Within optB86b-vdW on r2SCAN geometries, vacancy-assisted Y migration in orthorhombic TiSi2 (Fddd) (substitutional on the Ti site, paired with V_Ti, lattice parameters a < b < c) (remark: the same calculation in r2SCAN missed its lab check; an upper bound) is found to have an activation energy of diffusion at a fixed vacancy concentration of 3.43 eV.
Within RPBE, Sb on a Si site at the Si-terminated NiSi2(111)/Ti-terminated TiN(111) coincidence interface (0.88 nm² of interface per solute atom, surface cell ratio 7:12, relative rotation 10.9°, residual TiN strain -2.8% / -2.8%) (remark: the same calculation in r2SCAN missed its lab check; an idealized interface, with no sites tried inside the TiN; the conductor would break within itself first) is found to have a Rice-Wang change in the work of separation per solute atom (negative if embrittling) (solute on the TiN fracture surface) of -2.23 eV.
Mg-for-N substitution at one site 0.8 Å below the N-terminated epsilon-TaN(10-11) surface (magnesium relaxes away from the ideal site) was studied in BEEF-vdW on rescaled rev-vdW-DF2 geometries (remark: the same calculation in rev-vdW-DF2 missed its lab check on pure metals; reference state: metastable, as a structure with a displaced host atom lies over 1 eV lower), where its segregation energy (from the like site 4.8 Å deep, negative if this site is favored) equals -8.52 eV.
Within HSE06 hybrid DFT, missing O atom near the interface of amorphous Y2O3 with amorphous SiO2 (distance to interface 1 = 0.2 Å, in a-SiO2, nearest neighbors 2 × Si, 1 × Y) (remark: one site in one model) is found to have a net spin moment (charge state +1) of 1 μB, a shortest distance across the vacancy, Si-Si (charge state +1) of 2.78 Å and a largest Hirshfeld spin of one atom, on Si (charge state +1) of 0.30 μB.
Within r2SCAN+rVV10//rev-vdW-DF2, the reaction Cu(P(CH3)3)(acac)* → Cu(P(CH3)3)* + acac* on Al-terminated θ-CuAl2(001) precovered with 21.9 Cu per nm² (1.83 nm² cell, acac: acetylacetonate) (remark: the same calculation in rev-vdW-DF2 missed its lab check on clean surfaces' barriers; the surface itself rearranges; a bond is so stretched that an adsorbate may be little more than its pieces; the layer rearranges into a lower form than its reference; an adsorbed state may be short-lived; it may split as it lands; the saddle has no imaginary mode on a rigid slab; counts from the reactant's rearranged layer; the layer is metastable) is found to have an activation barrier from the adsorbed reactant of 0.35 eV.
An H atom (neighbours Zn at 1.58 Å (which has 3 O), Zn at 1.70 Å (4 O); nearest O at 2.24 and 2.53 Å) at an O vacancy with one H 4.2 Å away (charge -1; as H on metal; the missing O was bonded to 4 Zn; the metals nearest to the vacant site are Zn at 1.5 Å, Zn at 1.7 Å, In at 2.1 Å, Zn at 2.7 Å and Zn at 3.3 Å) in amorphous phase of In-Ga-Zn-O with 1:1:4 cation stoichiometry was studied in r2SCAN meta-GGA (remark: such values missed their lab check, which had only other elements; a learned potential made the glass; it may ionize in a larger cell; metals trap two of the electrons, and in HSE06 such forms are almost never as stable as charge +1), where its quadrupole coupling C_Q of ²H equals 0.068 MHz and its field-gradient asymmetry η equals 0.53.
CF4/bixbyite-Y2O3(111) (clean surface) (molecular adsorption, coverage 0.52 nm⁻²) was studied in HSE06-D3//r2SCAN+rVV10 (remark: not checked against measurements), where its adsorption energy (negative if bound) equals -0.32 eV.
Within HISS, a dangling bond on a Si atom bonded to three N, with H added, near the interface of Si3N4 on GaN(1-100) (4.5 Å from interface 1 on the amorphous Si3N4 side) (remark: one site in one model; a lower structure may be missing; the same calculation in HSE06 missed its lab check) is found to have a transition level above valence band of GaN (+1/0) of 1.16 eV.
Ge diffusion in bulk hcp Ru was studied in GGA-PBEsol (remark: the same calculation in r2SCAN missed its lab check), where its energy of the substitutional Ge above the most stable state of Ge there equals 0.00 eV and its energy of the pair of substitutional Ge and a vacancy on Ru sites above the most stable state of Ge there equals 2.60 eV.
Ge(Ga)–V(N) in α-GaN (spin-polarized, total moment 0 μB at charge state +2 and 1 μB at charge state +1, not the lowest-energy structure but a metastable one at charge state +1) was studied in HISS (remark: the pair isn't bound at some charges; from an extrapolated curve; such barriers missed their lab check, and real ones can be far lower), where its classical capture barrier from the configuration-coordinate curves (electron capture at charge +2) equals 0.06 eV.
Within DFT-LDA, antipolar orthorhombic (Pbca) Hf0.5Zr0.5O2 with Ba on 3.12% of the cation sites and compensating vacancies on 1.56% of the O sites (clamped to the polar phase's (001) plane at -2% biaxial strain, in its own lowest orientation, one quasi-random Zr16Hf15BaO63 cell) (remark: not checked against measurements) is found to have an energy relative to the polar Pca21 film of -45.2 meV per formula unit.
Hf(HCl)CpNCl adsorbed on Hf/N-terminated HfN(100) was studied in RPBE//rev-vdW-DF2 (remark: the same calculation in rev-vdW-DF2 missed its lab check; some starts fell apart, so it may be short-lived), where its formation energy (against Hf(s), CH4(g), HCl(g), NH3(g) and H2(g)) equals 3.85 eV.
interfacial diffusion of Al along the N-terminated Ir(111)–TiN(111) coincidence boundary (16:13 lattice match, 13.9° rotation, strains of 0.8% and 0.8% in TiN) was studied in GGA-PBEsol (remark: the same calculation in r2SCAN missed its lab check; an idealized interface), where its activation energy including any defect formation (along [-101]) equals 1.60 eV, its activation energy including any defect formation (along [1-21]) equals 1.60 eV, its activation energy in the easiest direction minus the bulk's equals -2.85 eV and its activation energy in the easiest direction minus the bulk's, plus the segregation energy equals -3.93 eV.
A surface N atom (bonded to H and 2 Si; donating an H bond to N; level with the adsorbate-free surface's top heavy atom) beside reacted acetic acid (split into C2H3O2 (on Si) and H (on N)) on bare (10-10) β-Si3N4 (adsorbate coverage of 0.76 per nm²) was studied in r2SCAN ΔSCF on r2SCAN+rVV10 geometries (remark: its lab check passed, but had no case like this; other products may be lower), where its core-level N 1s binding energy (from the vacuum level of the adsorbate-free surface, calibrated to one measured line) equals 403.19 eV, its core-level N 1s binding-energy shift (relative to the substrate's own line) equals -0.33 eV, its initial-state part of the N 1s shift (relative to the substrate's own line) equals -0.74 eV and its final-state (screening) part of the N 1s shift (relative to the substrate's own line) equals 0.41 eV.
Within HSE06 hybrid DFT, F on O's site next to N on O's site in Si2N2O (Cmc21) (charge +1, spin 1/2, about Cs symmetry, nucleus: Si with 4 N at 1.70 to 1.74 Å, 1.7 Å from the atom with the most spin, mean of 2 alike) (remark: the isotropic part lacks core polarization) is found to have an isotropic ²⁹Si hyperfine coupling a of 32.6 MHz and an axial ²⁹Si hyperfine coupling b (A∥ = a + 2b) of -0.93 MHz.
Sr on Hf's site next to Ti on Hf's site in monoclinic HfO2 (P21/c) (charge -2, atom: O with 1 Ti at 1.77 Å, 1 Hf at 2.12 Å and 1 Sr at 2.36 Å, 1.8 Å from the defect) was studied in r2SCAN ΔSCF (remark: such values missed their lab check), where its core-level O 1s binding-energy shift (relative to the same site in the perfect crystal) equals -0.50 eV, its core-level O 1s binding-energy shift (relative to the mean over O's sites in the perfect crystal) equals -0.75 eV, its initial-state part of the O 1s shift (relative to the same site in the perfect crystal) equals -0.20 eV and its final-state (screening) part of the O 1s shift (relative to the same site in the perfect crystal) equals -0.30 eV.
the reaction NH3* → NH2* + H* on Ir(211) precovered with 1.6 (EtCp) per nm² (1.82 nm² cell) was studied in harmonic transition-state theory on RPBE//rev-vdW-DF2, where its log10 of the forward rate constant in s⁻¹ (200 °C) equals 5.3, its log10 of the forward rate constant in s⁻¹ (300 °C) equals 6.6, its log10 of the forward rate constant in s⁻¹ (400 °C) equals 7.6 and its log10 of the backward rate constant in s⁻¹ (300 °C, per site at unit coverages) equals 0.3.
Within harmonic transition-state theory on optB88-vdW//rev-vdW-DF2, the reaction Mo(CH2CHCH2)Cp(CO)2* + O* → Mo(CH2CHCH2)(CO)2* + cyclo[CH(O)CHCHCHCH]* on Mo(321) precovered with 10.8 O per nm² (1.67 nm² cell) (remark: the same calculation in rev-vdW-DF2 missed its lab check on clean surfaces' barriers; an adsorbed state may be short-lived; it may split as it lands; the barrier may be far too high, as the path may not begin at the reactant's lowest pose; only an estimate, as no saddle converged; may be too fast, as any rise to the separated fragments isn't counted) is found to have a log10 of the forward rate constant in s⁻¹ (200 °C, per site at unit coverages) of -22.8, a log10 of the forward rate constant in s⁻¹ (300 °C, per site at unit coverages) of -17.0 and a log10 of the forward rate constant in s⁻¹ (400 °C, per site at unit coverages) of -12.9.
interstitial O near SiO2 on Si-strained Si0.75Ge0.25(110) (3.3 Å into the amorphous SiO2 from interface 1, bonded to 2 Si at charge 0, bonded to 2 Si at charge -2, Fermi level at the VBM of Si0.75Ge0.25, against O2 molecules) was studied in HSE06 hybrid DFT (remark: one site in one model; its rebonding leaves an atom further out short of a bond; not converged with the cell's size; not checked against measurements), where its formation energy (charge -2) equals -0.83 eV.
A Ga atom (bonded to 6 O; 2.33 Å from the defect) at interstitial H (charge +1; as a hydroxyl; nearest metals Ga at 2.3 Å, Ga at 2.4 Å, Ga at 2.7 Å, Ga at 2.7 Å and Ga at 3.0 Å) in Ga2O3 (amorphous) was studied in r2SCAN meta-GGA (remark: such values missed their lab check; a learned potential made the glass), where its quadrupole coupling C_Q of ⁷¹Ga equals -17.0 MHz and its field-gradient asymmetry η equals 0.72.
The reaction O-H* + Sn(NMe2)4 → O-Sn(NMe2)3* + HNMe2 (first ligand exchange) on hydroxylated monoclinic ZrO2(-111), with 4.5 bridging OH per nm² (slab area 1.33 nm² per cell) was studied in r2SCAN+rVV10 (remark: this method missed its lab check on barriers; the path ends above the lowest product, and the step's own rise may be far lower), where its overall barrier (largest rise from any state to a later one, desorption included) equals 0.54 eV.
tetragonal (P4mm) PbZr0.5Ti0.5O3(001) sandwiched between short-circuited Ir(001) electrodes (16 cation planes thick, ending in (Zr,Ti)O2 below and PbO above, ordered alloy, fcc Ir strained to fit the film, abrupt single-domain model, polarized toward the top interface) was studied in RPBE on r2SCAN+rVV10 geometries (remark: not checked against measurements), where its out-of-plane electric field in the film (negative if it opposes the polarization) equals 0.6 MV/cm.
Within PW6B95-D3(BJ)//ωB97X-D3(BJ), the gas-phase protolysis TaBr3I2 + HI → TaBr2I3 + HBr (remark: the same calculation in ωB97M-V missed its lab check on activation energies) is found to have an activation enthalpy at 298 K (from separated reactants, singlet path) of 12.4 kJ/mol.
Co_4 on clean rutile TiO2(110) (adsorbed without reacting with the surface) was studied in GGA-PBEsol (remark: the same calculation in r2SCAN+rVV10 missed its lab check; depends on the slab's thickness), where its energy of the heaped or upright form less the flat-lying form equals -0.38 eV.